Simulation summary

We ran DFT-HSE06 on a (010)-oriented surface of orthorhombic SrZnGa intermetallic (Imm2, #44) (11.3 Å thick layer) (remark: doubtful) and found that its density of states N(E) averaged over approximately E$_F$ ± 0.2 eV is 0.329 states/eV per atom.